First-principles data

compound & space group & method & formation enthalpy [eV per atom] \\
\hline
MgIr3B2 & P6222 & r²SCAN & -0.36 \\
Ga$_{2}$MgTe$_{4}$ & P2$_{1}$, No. 4 & r2SCAN+rVV10 & -0.52 \\